DFT results

crystal & space group & method & result \\
\hline
trigonal RbNaCdSe2 & P3m1 & r2SCAN+rVV10 shifted to the HSE06 gap & calculated onset above band gap 0.08 eV; onset of direct absorption at 10 per μm 2.99 eV; direct absorption at 589 nm 2.7 per μm; efficiency of an ideal solar cell 0.5 μm thick by direct absorption 25.7 % \\
tetragonal Ti2NiRh2CuAl2 & P-4m2 & DFT-r2SCAN & electrons per atom (filled shells, Cu 3d) 9.7; band centre from the Fermi level (filled shells, Cu 3d) -3.66 eV; electrons per atom (filled shells, Al 3p) 2.6; band centre from the Fermi level (filled shells, Al 3p) -3.56 eV \\
Ti4GaSbN2 & P-6m2 & DFT-r2SCAN & interband ε2 (3 eV) 11; interband ε2 (5 eV) 11 \\
hexagonal BaAgZn & P-6m2 & DFT-r2SCAN & states at the Fermi level per eV per atom of its element (Ba 5d) 1.04; states at the Fermi level per eV per atom of its element (Ag 4d) 0.033; states at the Fermi level per eV per atom of its element (Zn 3d) 0.004 \\
Eu2GdOsO6 & R-3 & DFT-r2SCAN & energy above hull 79 meV/atom; cohesive energy 6.08 eV/atom; density 8.98 g/cm³; formation energy with spin-orbit coupling -2.727 eV/atom \\
trigonal LaAgCdAs2 & P3m1 & r2SCAN shifted to the HSE06 gap & refractive index at long wavelengths 3.76; electronic permittivity 14.1; refractive index at 589 nm 5.28; birefringence at long wavelengths 0.074; birefringence at 589 nm 0.389; onset of direct absorption at 1 per μm 1.15 eV \\
hexagonal CaAgSn & P-6m2 & DFT-r2SCAN & absorption of a small sphere in water (400 to 700 nm) 16 μm²/μm³; absorption of a small sphere in water (700 to 1350 nm) 4.3 μm²/μm³ \\
tetragonal K3Sn2Br7 & I4/mmm & r2SCAN+rVV10 & electron density of states mass 0.83 m_e; effective density of conduction states at 300 K 1.9e+19 per cm³; distance to the next conduction band 0.00 eV; hole mass 0.14 m_e; hole density of states mass 0.43 m_e; effective density of valence states at 300 K 7e+18 per cm³ \\